Computed values

Task: estimate the BEEF-vdW result for a neutral C interstitial in YCu4Ga8 (space group C2/m) (26-atom cell, from the pure elements) (remark: doubtful: it includes the strain energy of another functional's geometry).
Answer: E_f 2.49 eV